First-principles data

At the PET-OMat-S (machine-learned potential) level, PtNi6Al (P4/mmm, no. 123) shows an isotropic shear modulus μ (Hill approximation) of 83.08 GPa, a Hill-averaged Young's modulus of 218.2 GPa, a C11 of 260.2 GPa, a C12 of 159.8 GPa, a C13 of 163.4 GPa and a C33 of 259.1 GPa.

At the DFT (PBE) level, Cs2TiF6 (P-3m1, no. 164) (at the lattice parameters of Tl2TiF6) shows an isotropic shear modulus μ (Hill approximation) of 15.27 GPa, a Hill-averaged Young's modulus of 40.47 GPa, a C11 of 65.95 GPa, a C12 of 33.25 GPa and a C13 of 28.50 GPa.